Q: What does DFT (r2SCAN) give for InGa2BAs3P (space group Cm)?
A: The mean distance from As to its nearest neighbour is 2.252 Å and the mean distance from P to its nearest neighbour is 2.023 Å.